Calculated properties

r2SCAN+rVV10 predicts that Al3 Sb3 Si4 [Pc] has a density of 3.58 g/cm³, an energy above competing phases of 51 meV/atom and a cohesive energy of 3.98 eV/atom.